the reaction HCOOH* → HCOO* + H* on Mo(321) precovered with 5.4 I per nm², 1.11 nm² cell / harmonic transition-state theory on optB88-vdW//rev-vdW-DF2 (remark: the same calculation in rev-vdW-DF2 missed its lab check on clean surfaces' barriers; any barrier to entering the layer is left out) / log10(reaction probability per collision from the gas) at 300 °C, site blocking by the layer ignored: -1.5
HCOOH* → HCOO* + H* step on the (111) facet of Rh precovered with 1.3 hfac per nm², 1.57 nm² cell, hfac: hexafluoroacetylacetonate / harmonic transition-state theory on optB88-vdW//rev-vdW-DF2 (remark: the same calculation in rev-vdW-DF2 missed its lab check on clean surfaces' barriers; any barrier to entering the layer is left out) / log10(reaction probability per collision from the gas) at 300 °C, site blocking by the layer ignored: 0.0
reaction Ir(MeCp)(chd)* → Ir(chd)* + (MeCp)* on Ir(211) precovered with 1.6 (MeCp) per nm², 1.82 nm² cell, chd: 1,3-cyclohexadiene / harmonic transition-state theory on optB88-vdW//rev-vdW-DF2 (remark: the same calculation in rev-vdW-DF2 missed its lab check on clean surfaces' barriers; may be too fast, as any rise to the separated fragments isn't counted) / log10(reaction probability per collision from the gas) at 300 °C, site blocking by the layer ignored: 0.0
reaction Ru(CH2CHCHCH2)(PhEt)* → Ru(cyclo[C(CHCH3)CHCHCHCHCH])(CH2CHCHCH2)* + H* on Ru(10-11), PhEt: ethylbenzene / harmonic transition-state theory on optB88-vdW//rev-vdW-DF2 (remark: the same calculation in rev-vdW-DF2 missed its lab check on barriers) / base-10 logarithm of the reactive sticking coefficient at 300 °C: 0.0